* PbGeSi₂O₈ [P3]: r²SCAN electron effective mass 0.87 electron masses
* GeSiO₄ [Cmmm]: rigid-ion Morse (force field) lowest optical phonon at the zone centre (negative if imaginary) 189.1 cm⁻¹
* PtPd2Ni5Si8 [Pm], -4.5% biaxial strain in the (100) plane, other dimensions held: PET-OMat-S (machine-learned potential) energy relative to the unstrained cell 64.61 meV/atom, mean in-plane stress, positive in tension -19.51 GPa
* VHf₃Se₈, free-standing 2D crystal, in-plane strain: -1.6%, biaxial: PBEsol (remark: doubtful) energy relative to the unstrained cell 5.056 meV/atom, mean in-plane stress, positive in tension -1.397 N/m
* Sc₂SeTe₂, free-standing 2D crystal: PET-OMat-S (machine-learned potential) lowest optical phonon at the zone centre (negative if imaginary) 50.86 cm⁻¹
* Pt5CoSi2Ge [Pm], +2% biaxial strain in the (001) plane, other dimensions held: MACE-MPA-0 (machine-learned potential) energy relative to the unstrained cell 13.60 meV/atom, mean in-plane stress, positive in tension 7.006 GPa
* WSSe [P-3m1], +3% biaxial strain in the (0001) plane: PBE+D3(BJ) strain normal to the (0001) plane -1.024 %
* TaCu₃Se₄ [P4̄3m], lattice parameters set to Cu₃TaS₄ values: PBE electron effective mass 1.06 electron masses
* GaInSeTe [P3m1], shear strain of +0.75% between the [0001] and [112̄0] directions: PBE+D3(BJ) mean distance to the nearest neighbour 2.642 Å, shortest distance from Te to its first shell of neighbours 2.676 Å, longest distance from Te to its first shell of neighbours 2.805 Å
* Zn₃Cd₂Se₅ [R3m]: rSCAN theoretical band gap 1.28 eV
* CoRuSi₄ [R3̄m], under 8 GPa pressure: PBEsol change in volume -3.788 %
* ZnHgBeTe₃ [Cm]: r²SCAN volume 28.4 Å³ per atom